hexagonal ZrRh2 [No. 194]
functional: r²SCAN
wavelength of the dip in R(λ): 400 nm
reflectance at the dip minimum: 52 %

tetragonal ordered CuSe0.5S0.5 [No. 115]
functional: r²SCAN
wavelength of the dip in R(λ): 490 nm
reflectance at the dip minimum: 8 %

tetragonal AgMnOTe [No. 129]
functional: r²SCAN
wavelength of the dip in R(λ): 620 nm
reflectance at the dip minimum: 14 %

rhombohedral Sc3Pd4Zn [No. 166]
functional: r²SCAN
wavelength of the dip in R(λ): 440 nm
reflectance at the dip minimum: 26 %

Mg2Pd2In [Immm]
functional: r²SCAN
wavelength of the dip in R(λ): 460 nm
reflectance at the dip minimum: 46 %

orthorhombic LiBeB14 [No. 74]
functional: r²SCAN
wavelength of the dip in R(λ): 590 nm
reflectance at the dip minimum: 14 %

hexagonal GeTaS2 [No. 194]
functional: r²SCAN
wavelength of the dip in R(λ): 460 nm
reflectance at the dip minimum: 35 %

rhombohedral YSc4Al2 [No. 166]
functional: r²SCAN
wavelength of the dip in R(λ): 690 nm
reflectance at the dip minimum: 49 %

Y3Zn4Ge4 [Immm]
functional: r²SCAN
wavelength of the dip in R(λ): 480 nm
reflectance at the dip minimum: 47 %

Ti2Zn2Al7 [C2/m]
functional: r²SCAN
wavelength of the dip in R(λ): 400 nm
reflectance at the dip minimum: 52 %

orthorhombic LaMg6Ni6 [No. 71]
functional: r²SCAN
wavelength of the dip in R(λ): 470 nm
reflectance at the dip minimum: 49 %

orthorhombic Sr2CuAsP [No. 59]
functional: r2SCAN+rVV10
wavelength of the dip in R(λ): 660 nm
reflectance at the dip minimum: 21 %

trigonal SrMgAg2Al2 [No. 164]
functional: r²SCAN
wavelength of the dip in R(λ): 570 nm
reflectance at the dip minimum: 50 %

tetragonal YPt5Al2 [No. 139]
functional: r²SCAN
wavelength of the dip in R(λ): 630 nm
reflectance at the dip minimum: 50 %

monoclinic Ti2Rh2Zn3 [No. 12]
functional: r²SCAN
wavelength of the dip in R(λ): 420 nm
reflectance at the dip minimum: 45 %

tetragonal TaV2Al [No. 123]
functional: r²SCAN
wavelength of the dip in R(λ): 450 nm
reflectance at the dip minimum: 48 %

Sr3ZnIn [Cmcm]
functional: r²SCAN
wavelength of the dip in R(λ): 510 nm
reflectance at the dip minimum: 50 %

tetragonal SrCu4Si2 [No. 140]
functional: r²SCAN
wavelength of the dip in R(λ): 550 nm
reflectance at the dip minimum: 39 %

tetragonal Ba2Ag4GaSn3 [No. 115]
functional: r²SCAN
wavelength of the dip in R(λ): 490 nm
reflectance at the dip minimum: 36 %

Cu5ZnGa2 [P4/mmm]
functional: r²SCAN
wavelength of the dip in R(λ): 620 nm
reflectance at the dip minimum: 36 %

orthorhombic TiSnBi [No. 70]
functional: r²SCAN
wavelength of the dip in R(λ): 520 nm
reflectance at the dip minimum: 53 %

rhombohedral Ni2CuSi4 [No. 166]
functional: r²SCAN
wavelength of the dip in R(λ): 420 nm
reflectance at the dip minimum: 44 %

NbPd2Cu2 [C2/m]
functional: r²SCAN
wavelength of the dip in R(λ): 540 nm
reflectance at the dip minimum: 53 %

orthorhombic Mg5Zn2In4 [No. 55]
functional: r²SCAN
wavelength of the dip in R(λ): 540 nm
reflectance at the dip minimum: 80 %